Computed values

DFT-PBEsol predicts that rubidium calcium cadmium telluride (Rb2CaCd2Te4) in C2/m (constrained to the Cs2CaCd2Te4 lattice) has a static k value of 12.7.
DFT (LDA) predicts that thallium magnesium indium chloride (TlMgInCl6) in P312 has a ΔHf of -1.51 eV atom⁻¹.
PET-OMat-S (machine-learned potential) gives iridium platinum nickel silicide (IrPtNiSi3) in R3m a GH of 25.38 GPa, an isotropic Young's modulus in the Voigt–Reuss–Hill (VRH) scheme of 71.76 GPa, an elastic stiffness constant C11 of 168.4 GPa, an elastic stiffness constant C12 of 130.1 GPa, an elastic stiffness constant C13 of 109.1 GPa and an elastic stiffness constant C33 of 213.3 GPa.
DFT-PBEsol predicts that Ga2Al2BP5 in R3m (+1.5% biaxial strain in (10-10), no Poisson relaxation) has a lowest optical-branch frequency at the BZ center (negative for an imaginary mode) of 65.57 1/cm.
TM gives the Mg-Sc-Ir-Pt compound MgScIrPt in P4mm (remark: doubtful) a mean Fermi speed of 4.190 10⁵ m/s.
DFT-PBEsol gives the Fe-Ir compound Fe5Ir in C2/m a longitudinal sound velocity vl (polycrystalline) of 5.569 km/s, a speed of sound (shear waves, polycrystal) of 3.019 km/s and a θD from elastic constants of 441.6 K.
PET-OMAD-S (machine-learned potential) gives Lu2Tl2SSe3 in P3m1 a ΔHf of -1.23 eV atom⁻¹.
SevenNet-0 (machine-learned potential) gives Be4Te3O in P-43m (remark: without LO-TO splitting) a highest-frequency Γ mode without LO–TO splitting of 686 1/cm.
revTPSS predicts that the V-Mo-Cr compound V2MoCr in Fm-3m (ε_[110] = -0.75%, uniaxial) has a D(E) averaged from about 0.2 eV below to about 0.2 eV above EF of 0.835 states/eV per atom and a mean Fermi speed of 5.128 10⁵ m/s.
hybrid DFT (HSE06) gives AlB2-type niobium diboride in P6/mmm ((10-10) biaxial strain, ε = +1.6%) a D(E) averaged from about 0.2 eV below to about 0.2 eV above EF of 0.292 states/eV per atom, a mean Fermi speed of 9.647 10⁵ m/s, a ΔE vs. the undeformed cell of 9.509 meV per atom and a ⟨σ∥⟩ (tension positive) of 10.33 GPa.
BEEF-vdW gives the Pd-Ni-In compound PdNiIn2 in Fm-3m an elastic stiffness constant C44 of 44.88 GPa, a Poisson's ratio (Voigt–Reuss–Hill average) of 0.374, a longitudinal sound velocity vl (polycrystalline) of 3.856 km/s, a speed of sound (shear waves, polycrystal) of 1.732 km/s and a θD from elastic constants of 224.6 K.
DFT (r2SCAN) gives Cd3Zn3S2Se4 in P3m1 (ε_[1-100] = +1.6%, uniaxial) a volume per atom of 24.7 Å³/atom.
PET-OMat-S (machine-learned potential) gives CaMg3Sb2N6 in P1 a lowest optical-branch frequency at the BZ center (negative for an imaginary mode) of 132.5 1/cm.
hybrid DFT (HSE06) predicts that La2RhSe in R-3m has a volume per atom of 27.6 Å³/atom.
DFT-PBEsol predicts that magnesium molybdate (MgMoO4) in Cmcm has a speed of sound (shear waves, polycrystal) of 3.241 km/s and a θD from elastic constants of 453.5 K.
DFT (r2SCAN) predicts that In4Al2NSbAs4 in Pm (ε_[100] = +1.5%, uniaxial) has an a-axis lattice constant of 7.302 Å, a unit cell dimension b of 4.079 Å, a length of lattice vector c of 10.15 Å, a ρ of 5.211 g cm⁻³, an average nearest-neighbor distance of 2.429 Å and a d_min(N–first shell) of 2.181 Å.
HSEsol predicts that the V-W-Rh-Pt compound VWRhPt in Pmmm (under +3% shear between [100] and [001]) (remark: without LO-TO splitting) has a highest-frequency Γ mode without LO–TO splitting of 260 1/cm.
TPSS predicts that sodium lithium rhodium hydride (Na2LiRhH6) in P-3m1 ((0001) biaxial strain, ε = -0.8%) has a calculated band-gap energy of 3.29 eV.
MACE-MPA-0 (machine-learned potential) predicts that Ba2Ir2CoRhB4 in C222 has a B0 of 82 GPa.
hybrid DFT (HSE06) predicts that the Ir-Ni-Pt compound Ir10NiPt in I4/mmm has a ΔHf of 0.04 eV atom⁻¹.
DFT-PBEsol predicts that B2CS in I-42d has a lowest optical-branch frequency at the BZ center (negative for an imaginary mode) of 387.5 1/cm.
BLYP predicts that Be2SiCN4 in I212121 has a ⟨ε∞⟩ of 4.495 and a direction-averaged n(0) of 2.120.
optB88-vdW predicts that Sr2IrRuFe2Pb4 in C222 has a D(E) averaged from about 0.2 eV below to about 0.2 eV above EF of 0.889 states/eV per atom, a spin polarization around the Fermi energy of -41.93 % and a max. atomic spin moment ms of 2.561 μ_B.
hybrid DFT (HSE06) gives Sn5GeC4 in Imm2 a ΔHf of 0.82 eV atom⁻¹.